DFT results

According to HSE06 ΔSCF on r2SCAN+rVV10 geometries, a surface Ge atom (bonded to 2 Ge, and to N of the adsorbate; 0.7 Å below the adsorbate-free surface's top heavy atom) beside reacted NH (inserted into a surface Ge-Ge bond) on bare Ge(100), with buckled dimers (p(2×2)) (coverage 0.78 per nm²) (remark: a 3p hole stands in for the 3d one; other products may be lower; less sure, as electrons probably drifted into a level that the hole pulls down) has a Ge 3d5/2 core ionization energy (relative to the vacuum level of the surface with no adsorbate, calibrated using one experimental peak) of 34.47 eV and a ΔBE(Ge 3d5/2) vs. the substrate peak of 0.65 eV.